1. tantalum borate (TaBO4) [No. 141]: DD-r2SCANH with spin-orbit coupling calculated bandgap energy 5.96 eV
2. LiTiCoSi [F-43m]: r2SCAN+rVV10 calculated bandgap energy 1.53 eV
3. Ti5In2O2 [Imma]: GGA-PBEsol calculated bandgap energy 0.00 eV
4. ThWB4 [Cmmm]: r2SCAN+rVV10 calculated bandgap energy 0.00 eV
5. ZnGa4As4S [No. 160]: HSE06 calculated bandgap energy 1.50 eV
6. CsAlSe2 [C2/c]: HSE06 calculated bandgap energy 3.59 eV
7. NaCuTe2 [No. 14]: HSE06 calculated bandgap energy 1.06 eV
8. PrBi2O4Br [P4/mmm]: HSE06 (remark: 4f levels left out) calculated bandgap energy 2.10 eV
9. cubic erbium pyrogermanate: HSE06 (remark: 4f levels left out) calculated bandgap energy 5.39 eV
10. GGG (gadolinium gallium garnet): HSE06 calculated bandgap energy 5.17 eV; vs experimental value: band gap 5.7 eV (garnet, 298 K)
11. RuGa3 [No. 136]: HSE06 calculated bandgap energy 0.78 eV
12. Cu8TiSn3S12 [P1]: B3LYP calculated bandgap energy 1.43 eV